1. tetragonal In5CoCa (#123): GGA-PBEsol density 7.31 g/cc, energy relative to competing phases 20 meV per atom, D(E_F) 0.41 per eV per atom
2. hexagonal AuScGe (#186): r²SCAN density 9.33 g/cc, energy relative to competing phases -51 meV per atom, cohesive energy of the solid 4.56 eV per atom, D(E_F) 0.14 per eV per atom